compound; case; functional; remark; result
4H-SiC (P63mc) doped with sulfur to 3.0×10²¹ cm⁻³ (6.25% of the carbon sites); periodically repeated neutral dopants, h site coordinated by 4 Si, r2SCAN lattice constants of the pristine host, site symmetry 3m, no SOC; LAK on r2SCAN geometries; "not checked against measurements; the structure may be peculiar to so small a cell; another form is close in energy, and other methods may prefer it; one dopant per cell can't show mixed charge states"; host-band free-carrier density normalised to the dopant density 0.00
heavily O-doped Si3Ge (P-4m2) with 6.25% substitution on the Ge sublattice (7.5×10²⁰ cm⁻³); ordered alloy, periodic array of neutral dopants, at the undoped r2SCAN lattice, site symmetry mm2, no spin-orbit coupling; LAK on r2SCAN geometries; "not checked against measurements; one dopant per cell can't show mixed charge states"; host-band free-carrier density normalised to the dopant density 0.00
2H-MoS2 (P63/mmc) with Tc on 4.17% of the Mo sites (7.7×10²⁰ cm⁻³); bulk layered crystal, periodic array of neutral dopants, at the undoped r2SCAN+rVV10 lattice, site symmetry mm2, no spin-orbit coupling; r2SCAN on r2SCAN+rVV10 geometries; "not checked against measurements; another form is close in energy, and other methods may prefer it; one dopant per cell can't show mixed charge states"; host-band free-carrier density normalised to the dopant density 0.00
Zn2SnO4 (P4122) doped with 3.1×10^21 cm^-3 Ge on Sn sites (25% substitution); non-SOC calculation, ordered array of neutral impurities, host at its undoped r2SCAN lattice constants; LAK on r2SCAN geometries; not checked against measurements; host-band free-carrier density normalised to the dopant density 0.00
Ce_Ti-doped cubic SrTiO3 (Pm-3m) at 6.25% Ti-site occupancy (1.0×10^21 cm^-3); non-SOC calculation, ordered array of neutral impurities, host at its undoped r2SCAN lattice constants; HSE06 on r2SCAN geometries; "not checked against measurements; forms that distort the whole host were lower"; "host-band free-carrier density normalised to the dopant density 0.00; calculated gap between occupied and unoccupied bands of the doped supercell at the sampled k-points 3.410 eV"
Zn2SnO4 (P4122) doped with 1.5×10^21 cm^-3 Ti on Sn sites (12.5% substitution); non-SOC calculation, ordered array of neutral impurities, host at its undoped r2SCAN lattice constants; LAK on r2SCAN geometries; not checked against measurements; host-band free-carrier density normalised to the dopant density 0.00
MgZnO2 (Pmc21) with 6.25% of the Zn sites occupied by Zr (1.3×10²¹ cm⁻³); long-range-ordered alloy, regularly spaced neutral dopants, constrained to the pristine r2SCAN cell, no SO coupling; LAK on r2SCAN geometries; "not checked against measurements; one dopant per cell can't show mixed charge states"; host-band free-carrier density normalised to the dopant density 0.00
2H-MoS2 (P63/mmc) with C on 2.08% of the S sites (7.7×10²⁰ cm⁻³); bulk layered crystal, periodic array of neutral dopants, at the undoped r2SCAN+rVV10 lattice, no spin-orbit coupling; TASK on r2SCAN+rVV10 geometries; "not checked against measurements; one dopant per cell can't show mixed charge states"; host-band free-carrier density normalised to the dopant density 0.00